Simulation summary

| formula | space group | method | result |
|---|---|---|---|
| C12H23Al2NO | P-1 | r2SCAN+rVV10 | hole mass (at 18° from a) 4.3 m_e; hole mass (at 20° from the normal to the ac plane) 14 m_e |
| Ni2P3O10 | P21/m | r2SCAN+U | hole mass (along b) 3.1 m_e; hole mass (at 19° from c) 37 m_e |
| LiInNb3Cl9 | P-1 | r²SCAN | hole mass (at 3° from [101]) 1.4 m_e; hole mass (at 10° from [011]) 2.0 m_e; hole mass (at 11° from [110]) 3.2 m_e |
| TbAl3Cl12 | P3112 | r2SCAN+rVV10 | hole mass (in the ab plane) 33 m_e |
| K2Li2ThTe4 | C2/m | r2SCAN+rVV10 | hole mass (along b) 0.69 m_e; hole mass (at 20° from [10−1]) 1.1 m_e; hole mass (at 19° from [101]) 1.9 m_e |
| Ra3HgGe2O8 | P-3m1 | r²SCAN | hole mass (in the ab plane) 2.1 m_e; hole mass (along c) 2.5 m_e |
| BiCdS2Cl | Pnma | r²SCAN | hole mass (along c) 2.0 m_e; hole mass (along b) 2.4 m_e; hole mass (along a) 3.0 m_e |
| Ba3ScNp2O9 | Cm | r²SCAN | hole mass (along a) 11 m_e; hole mass (along b) 13 m_e; hole mass (along c) 38 m_e |
| C5H5NO5S | P212121 | r2SCAN+rVV10 | hole mass (along a) 4.8 m_e; hole mass (along c) 5.5 m_e; hole mass (along b) 10 m_e |
| BiMoF6 | R-3 | r2SCAN+U | hole mass (in the ab plane) 4.2 m_e; hole mass (along c) 2.6 m_e |
| NZP-type KHf2(PO4)3 | - | r²SCAN | hole mass (in the ab plane) 1.8 m_e; hole mass (along c) 6.4 m_e |
| C10H4F2 | P21/c | r2SCAN+rVV10 | hole mass (at 2° from a) 3.7 m_e; hole mass (at 2° from the normal to the ab plane) 16 m_e; hole mass (along b) 25 m_e |
| Na3MnSiO4(CO3) | P21/m | r2SCAN+U | hole mass (along b) 4.1 m_e; hole mass (along a) 46 m_e |
| GeSbSe | Pnna | r2SCAN+rVV10 | hole mass (along a) 1.0 m_e; hole mass (along c) 1.2 m_e; hole mass (along b) 1.3 m_e |
| Sr3PtP2 | Pnma | r2SCAN+rVV10 | hole mass (along b) 0.20 m_e; hole mass (along a) 2.7 m_e; hole mass (along c) 6.6 m_e |
| C22H30N2O12 | P-1 | r2SCAN+rVV10 | hole mass (at 11° from [1−1−1]) 19 m_e |